Calculated properties

gaseous SbH(NHMe)2 (name: hydridobis(methylamido)antimony) was studied in ωB97X-D3(BJ), where its zero-point vibrational energy equals 3.152 eV.

N on O's site in monoclinic HfO2 [P21/c] (on the O site with 3 Hf neighbours at a mean 2.08 Å, net spin 1 μB at charge +2 and 0 μB at charge +1, in a metastable form at charge +1) was studied in HISS (remark: it has rearranged away from the named sites; one charge is never the lowest (negative U); the host also self-traps holes; such values missed their lab check), where its classical (Franck-Condon) emission energy for radiative hole capture at charge +1 equals 0.95 eV and its optical ionization energy (vertical) for hole detrapping from charge +2 equals 4.10 eV.

the reaction MoO2I2(g) + 3/8 (CH3)2NNH2(g) → Mo(s) + 3/4 CO2(g) + 3/8 N2(g) + 1/2 H2O(g) + 2 HI(g) was studied in optB88-vdW//rev-vdW-DF2 (remark: this method missed its lab check, putting depositions too far uphill), where its reaction energy from total electronic energies equals 1.63 eV, its Δ_rG at 200 °C, p_i = 1 bar for every gas equals -0.03 eV, its Δ_rG at 300 °C, p_i = 1 bar for every gas equals -0.32 eV and its Δ_rG at 400 °C, p_i = 1 bar for every gas equals -0.61 eV.

Within r2SCAN+rVV10, a C atom (in C2H2F3O2; bonded to 3 F and C) of reacted CF3COOH (turned into C2H2F3O2 (with H from the slab, on Ru)) on H/Ru(0001) (1 ML, fcc hollow) (0.99 nm⁻² coverage) (remark: other products may be lower) is found to have a C–F bond length of 1.34 Å, an interatomic distance between bonded C atoms of 1.53 Å and a height relative to the topmost heavy atom of the surface before adsorption of 3.7 Å.

Within G0W0@r2SCAN + r2SCAN+rVV10 relaxation energies, a Si dopant on a Se site in GeAsSe [Pnna] (remark: not converged with the cell's size; not checked against measurements) is found to have an ε(2+/0) − E_v of 0.56 eV.

Within transition-state theory on optB88-vdW//r2SCAN+rVV10, the reaction [C2H5O]* + MoCl5 → Cl* + [C2H5O]MoCl4 at a full inhibitor layer of ethanol (bound by EtOH + OH* → C2H5O* + H2O; 4.7 per nm²) on amorphous Ta₂O₅ with 4.7 OH/nm² (1.27 nm² surface unit cell, gas-phase pressure of 10 Pa) (remark: not checked against measurements; a higher saddle may lie on the way; from a constrained structure, not a true saddle; in the adsorbed product the ligand only bridges to the surface; one patch of a glass that a learned potential made; the products lie above the transition state; the slab has a lower form; the top may be a constrained point on the way into the layer; with estimated vibrations) is found to have a log10 of the net rate per site in s⁻¹ at 250 °C, ignoring competing reactions of 3.0, a log10 of the net rate per site in s⁻¹ at 400 °C, ignoring competing reactions of 2.2 and a log10 of the net rate per site in s⁻¹ at 550 °C, ignoring competing reactions of 1.7.

the gas-phase reaction Sc(OEt)3 + H2O → Sc(OH)(OEt)2 + EtOH was studied in ωB97M-V//PBE0-D3(BJ) (remark: not checked against measurements), where its enthalpy change of the reaction at 298 K equals 6.8 kJ/mol, its reaction free energy at 298 K and 1 bar equals 0.0 kJ/mol, its reaction free energy at 500 K and 1 bar equals -7 kJ/mol and its reaction free energy at 700 K and 1 bar equals -15 kJ/mol.

Within ωB97M-V/SMD//B3LYP-D4, hydrolytic Si–N scission mediated by aqueous H₃PO₄ in a Si(NH₂)₂F-NHSiH₃ cluster representing silicon nitride (3 additional explicit water molecules, 1 M etchant, associative mechanism) (remark: this method missed its lab check) is found to have an electronic energy of the sixth intermediate relative to the separated reactants (adduct) of -127.4 kJ/mol, an electronic energy of the seventh transition state relative to the separated reactants (2 H transfers) of -117.3 kJ/mol, an electronic energy of the seventh intermediate relative to the separated reactants (adduct) of -172.9 kJ/mol, an electronic energy of the eighth transition state relative to the separated reactants (Si-N breaks) of -128.9 kJ/mol and an electronic energy change from the isolated reactants to the product complex of -166.1 kJ/mol.

An O atom (bonded to 1 In, 1 Ga and 1 Zn; 1.94 Å from the defect) at interstitial H (charge -1; as a hydroxyl; nearest metals Ga at 2.4 Å, Zn at 2.4 Å, Ga at 2.6 Å, In at 2.8 Å and Zn at 2.9 Å) in amorphous In-Ga-Zn oxide (In:Ga:Zn = 2:2:1) was studied in LAK on r2SCAN geometries (remark: such values missed their lab check; a learned potential made the glass; it may ionize in a larger cell; metals trap two of the electrons, and in HSE06 such forms are almost never as stable as charge +1), where its ¹⁷O C_Q equals 4.00 MHz.

the elementary step cyclo-C5* → CCCCC* on the Ir(111) surface (ring-C5: a ring of bare carbon atoms) was studied in harmonic transition-state theory on RPBE//rev-vdW-DF2, where its base-10 logarithm of the forward reaction rate constant in s⁻¹ at 200 °C equals 11.2, its base-10 logarithm of the forward reaction rate constant in s⁻¹ at 300 °C equals 11.6, its base-10 logarithm of the forward reaction rate constant in s⁻¹ at 400 °C equals 11.9 and its log10 k_r (s⁻¹) for the reverse reaction at 300 °C equals -2.9.

The band of the Ge-H stretch of GeH bonded to B, Ge and two Si (one mode per cell) at the reacting site after the step BH3(g) + H* → BH2* + H2(g) (at a surface Ge atom next to Ge) on H-passivated Si(001)-2×1 (A_cell = 2.4 nm²) was studied in PBEsol (remark: not checked against measurements; the product may have lower forms; rough, from few k-points), where its in-plane IR intensity per cell (x + y) equals 110 km/mol.

Within PBE0-D3(BJ)//ωB97X-D3(BJ), the CF₃⁺ + Al(CF₃) + 2e⁻ fragmentation channel of gas-phase Al(CF₃)₂ under electron impact (remark: not checked against measurements) is found to have a thermodynamic energy threshold E_thr at 0 K of 10.72 eV.

A vacancy of As next to a vacancy of In in CuAu-I ordered InGaAs2 [P-4m2] (In and Ga in alternate (001) planes (the real alloy is mostly random), charge 0, atom: In with 3 As at 2.57 to 2.60 Å, 3.1 Å from the defect) was studied in r2SCAN ΔSCF (remark: such values missed their lab check, which had only other elements; one k-point can split like atoms by about 0.3 eV), where its In 3d initial-state CLS vs. defect-free bulk equals 0.64 eV.

A missing N atom complexed with a Sc dopant on a Ga site in hexagonal GaN (M_tot = 0 μ_B at q = +1, M_tot = 1 μ_B at q = 0) was studied in r2SCAN + one-dimensional multiphonon theory with HSE06 coupling (remark: the carrier changes its orbital on the way; other routes probably dominate; such values missed their lab check badly, and real capture can be far faster), where its direct nonradiative multiphonon electron capture cross section at T = 300 K, initial charge state +1 equals 5.8e-17 cm² and its direct MPE hole capture cross section at 300 K (initial charge 0) equals 2.3e-23 cm².

Within PBEsol (partly with r2SCAN force constants) + T-matrix and Boltzmann transport, Pb on Si's site in 3C-SiC [F-43m] (neutral) (remark: the same calculation in r2SCAN missed its lab check; from a small supercell, whose images affect the defect strongly) is found to have a number density of defects degrading the 300 K lattice thermal conductivity by 10% of 1.7e+18 per cm³ and a number density of defects degrading the 300 K lattice thermal conductivity by 50% of 3.9e+19 per cm³.

Ca₅Pt₂ [C2/c] (r2SCAN-relaxed structure, b < c < a) was studied in LAK + Boltzmann transport with a constant mean free path (remark: the same calculation in r2SCAN missed its lab check), where its apparent carrier density 1/(e·abs(⟨R_H⟩)) at 295 K equals 1.70 ×10²² cm⁻³ and its ratio of Hall mobility to mean free path (in nm) at 295 K equals 1.32 cm² V⁻¹ s⁻¹.

the aqueous conversion of [NbO(C2H6O7P2)(OH)(H2O)2] (distorted octahedral, singlet, ligand bound by 2 phosphoryl O, protonated at alcohol O and phosphoryl O ×2) to [Nb(C2H6O7P2)(OH)3(H2O)] (octahedral, singlet, ligand bound by 2 phosphoryl O, protonated at alcohol O and phosphoryl O ×2) (balanced by liquid water; ligand, in any protonation state: 1-hydroxyethane-1,1-diphosphonate) was studied in PBE0-D3(BJ)/SMD//B3LYP-D4 with no outer waters (remark: not checked against measurements), where its standard Gibbs free energy change at 25 °C equals 9.9 kJ/mol.

Within ωB97M-V//ωB97X-D3(BJ), the gas-phase dissociative ionization e⁻ + ZnMe(NMe2) → ZnMe⁺ + NMe2 + 2 e⁻ (remark: not checked against measurements) is found to have a thermodynamic energy threshold E_thr at 0 K of 10.20 eV.

Within harmonic transition-state theory on r2SCAN+rVV10//rev-vdW-DF2, CH₃NC* → CH₂NC* + H* on the Sc/Si-terminated ScSi(010) surface (lattice constants c < a < b) (remark: the same calculation in rev-vdW-DF2 missed its lab check on barriers) is found to have a base-10 logarithm of the forward reaction rate constant in s⁻¹ at 200 °C of 2.7, a base-10 logarithm of the forward reaction rate constant in s⁻¹ at 300 °C of 4.5, a base-10 logarithm of the forward reaction rate constant in s⁻¹ at 400 °C of 5.7 and a log10 k_b (s⁻¹ per site, unit coverages) at 300 °C of 6.8.

A Rh dopant on a Zr site in baddeleyite (ZrO₂) (M_tot = 1 μ_B at q = -2, M_tot = 0 μ_B at q = -3) was studied in DD-r2SCAN (remark: one charge is never the lowest (negative U)), where its ε(2-/3-) − E_v equals 4.52 eV and its E_c − ε(2-/3-) equals 1.49 eV.

Within RPBE on r2SCAN+rVV10 geometries, the Pt(111)/w-Al₀.₆₇Sc₀.₃₃N(0001)/Pt(111) capacitor in short circuit (8 cation planes thick, ordered alloy with zigzag chains of the rarer cation, fcc Pt strained to fit the film, abrupt single-domain model, with 1/3 N added for each outermost cation at its top interface) (remark: not checked against measurements; such voltages were far off in lab checks, mostly with the wrong sign) is found to have a V_built-in (top-electrode minus bottom-electrode electron barrier, zero electric displacement) of 0.22 V.

rock salt GaN with Ca on 12.5% of the cation sites and Zr on 12.5% of the cation sites (stress-free, one quasi-random Ga36Ca6Zr6N48 cell) was studied in r2SCAN+rVV10 (remark: not checked against measurements), where its a-axis lattice parameter equals 4.457 Å.

Within B2GP-PLYP-D3(BJ)//ωB97X-D3(BJ), the electron-attachment-induced fragmentation of vapor-phase IrFCl into IrCl⁻ and neutral F (remark: not checked against measurements; a ground state's spin is unsure) is found to have a thermodynamic energy threshold E_thr at 0 K of 2.71 eV.

Within LDA, B-substituted wurtzite GaN (4.17% cation-site substitution) ((0001) thin film, in-plane biaxial strain -2%, one Ga₄₆B₂N₄₈ quasirandom supercell, homogeneous ferroelectric switching along the path through the planar h-BN-like configuration) (remark: the same calculation in r2SCAN+rVV10 missed its lab check; real films switch at far lower fields) is found to have an E_c (intrinsic, max. path slope, forward) of 51.6 MV/cm and an E_c (intrinsic, max. path slope, backward) of 51.7 MV/cm.